Calculated properties

Task: estimate the r2SCAN+rVV10 result for the (0001) surface of Mg3Zr4 (space group P63/m) (12.4 Å film).
Answer: DOS within ~0.2 eV of E$_F$ 0.983 states/eV per atom

Task: estimate the LDA result for a (110) slab of monoclinic Ir$_3$Se$_2$Te$_4$ (space group C2/m, #12) (3.9 Å thick layer).
Answer: DOS within ~0.2 eV of E$_F$ 0.703 states/eV per atom

Task: estimate the r2SCAN result for tetragonal Ba$_5$Ca (space group P4/mmm, #123).
Answer: DOS within ~0.2 eV of E$_F$ 1.269 states/eV per atom

Task: estimate the PBEsol result for a (110) slab of tetragonal Hf$_4$Ru$_5$Sn (space group P4/mmm, #123) (9.1 Å thick layer) (remark: doubtful).
Answer: DOS within ~0.2 eV of E$_F$ 0.618 states/eV per atom

Task: estimate the HSE06 result for a (11-20) slab of rhombohedral Pd$_2$NiGe$_4$ (space group R-3m, #166) (5.8 Å thick layer) (remark: doubtful).
Answer: DOS within ~0.2 eV of E$_F$ 0.281 states/eV per atom

Q: What does WC give for a (0001) slab of trigonal Co$_2$GaGe$_2$ (space group P-3m1, #164) (14.1 Å thick layer)?
A: The DOS within ~0.2 eV of E$_F$ is 0.438 states/eV per atom.

Q: What does HSE06 give for a (110) slab of tetragonal Hf$_3$Mn$_2$Ir (space group P4/mmm, #123) (8.9 Å thick layer)?
A: The DOS within ~0.2 eV of E$_F$ is 0.301 states/eV per atom, the spin polarization near the Fermi level is -38.54 % and the largest local magnetic moment (spin contribution) is 3.921 μ_B.

Task: estimate the PBEsol result for a (110) slab of orthorhombic HfTi$_2$Se (space group Cmcm, #63) (9.9 Å thick layer).
Answer: DOS within ~0.2 eV of E$_F$ 0.824 states/eV per atom

Q: What does r2SCAN+SOC give for a (101) slab of tetragonal BaScAs (space group P4/nmm, #129) (4.0 Å thick layer)?
A: The DOS within ~0.2 eV of E$_F$ is 1.565 states/eV per atom.

Q: What does HSE06 give for the (10-10) surface of RhCo2NiAl4 (space group R-3m) (3.5 Å film)?
A: The DOS within ~0.2 eV of E$_F$ is 0.320 states/eV per atom, the spin polarization near the Fermi level is 14.63 % and the largest local magnetic moment (spin contribution) is 1.825 μ_B.

Task: estimate the MS1 result for the (010) surface of WMo2Ge6 (space group Fmmm) (8.2 Å film).
Answer: DOS within ~0.2 eV of E$_F$ 0.626 states/eV per atom

Q: What does PBEsol give for η-AuSn4 (space group Ccce)?
A: The DOS within ~0.2 eV of E$_F$ is 0.442 states/eV per atom.

Q: What does PBEsol give for a (100) slab of tetragonal U$_2$Fe$_2$Sn (space group P4/mbm, #127) (7.2 Å thick layer)?
A: The DOS within ~0.2 eV of E$_F$ is 1.791 states/eV per atom and the spin polarization near the Fermi level is 22.09 %.

Q: What does r2SCAN give for a (100) slab of monoclinic Mg$_3$Rh$_2$Zn$_4$ (space group C2/m, #12) (12.5 Å thick layer)?
A: The DOS within ~0.2 eV of E$_F$ is 0.317 states/eV per atom.

Q: What does r2SCAN+D3(BJ) give for a (10-10) slab of trigonal Au$_3$CuIn$_2$Sn$_6$ (space group P-3m1, #164) (11.4 Å thick layer)?
A: The DOS within ~0.2 eV of E$_F$ is 0.383 states/eV per atom.

Task: estimate the LDA result for a (11-20) slab of hexagonal Hf$_4$InC$_2$Sb (space group P-6m2, #187) (6.7 Å thick layer).
Answer: DOS within ~0.2 eV of E$_F$ 0.574 states/eV per atom

Task: estimate the r2SCAN result for a (100) slab of tetragonal LaCo$_2$SiP (space group I4mm, #107) (7.9 Å thick layer).
Answer: DOS within ~0.2 eV of E$_F$ 0.555 states/eV per atom, spin polarization near the Fermi level 5.64 % and largest local magnetic moment (spin contribution) 0.347 μ_B

Q: What does optB88-vdW give for monoclinic In$_6$GaSn$_2$ (space group C2/m, #12) (remark: doubtful)?
A: The DOS within ~0.2 eV of E$_F$ is 0.412 states/eV per atom.

Task: estimate the r2SCAN result for the (10-10) surface of Mg3Ir2PtIn3 (space group P-62m) (13.2 Å film).
Answer: DOS within ~0.2 eV of E$_F$ 0.382 states/eV per atom

Q: What does HISS+SOC give for a film with its surfaces parallel to the (100) planes of NbNiAs (≈9-Å-thick layer)?
A: The DOS within ~0.2 eV of E$_F$ is 0.396 states/eV per atom.

Q: What does SCAN+rVV10 give for the (100) surface of YCo2Si2 (space group I4/mmm) (7.7 Å film)?
A: The DOS within ~0.2 eV of E$_F$ is 0.765 states/eV per atom.

Q: What does LDA give for a (110) slab of monoclinic Sc$_5$Co$_2$ (space group C2/c, #15) (10.8 Å thick layer)?
A: The DOS within ~0.2 eV of E$_F$ is 1.103 states/eV per atom.

Task: estimate the HISS result for the (100) surface of Sc5S2 (space group C2/c) (14.5 Å film).
Answer: DOS within ~0.2 eV of E$_F$ 0.677 states/eV per atom

Q: What does HSE06 give for a (10-10) slab of rhombohedral Mg$_5$Zn (space group R32, #155) (4.6 Å thick layer)?
A: The DOS within ~0.2 eV of E$_F$ is 0.489 states/eV per atom.